First-principles data

Formula	Symmetry	Case	Theory	Remark	Theoretical bandgap [eV]
AuBiAs	P2_13, cubic	-	DFT (PBEsol)	-	0.00
Fe3AlInSi3	P-1	-2% biaxial strain in the (001) plane	vdW-DF-C09	doubtful: the gap is so narrow that the bands may be crossed or inverted	0.09